Task: estimate the DFT-PBEsol result for TiO2(B) (C2/m) (-0.5% uniaxial strain along [100]).
Answer: reciprocal of the direction-averaged inverse hole effective mass 3.757 mₑ, strain energy per atom 0.224 meV per atom and applied uniaxial stress (σ > 0 for tension) -1.025 GPa
In the lab, unstrained TiO2 (anatase, I41/amd) shows a hole mass of 0.8 m_e (298 K).